{"formula": "Pd2B", "sg": "Pnnm", "case": "r2SCAN structure, axes c < a < b", "xc": "PBEsol + Boltzmann transport with a constant mean free path", "remark": "not checked against measurements", "relative resistivity change in a transverse magnetic field (orbital effect, averaged over three axes, B times mean free path of 100 T nm) [%]": 0.43, "relative resistivity change in a transverse magnetic field (orbital effect, averaged over three axes, B times mean free path of 1000 T nm) [%]": 15, "orbital LMR at B × MFP = 100 T nm (mean of three axes) [%]": 0.14, "orbital LMR at B × MFP = 1000 T nm (mean of three axes) [%]": 6.3}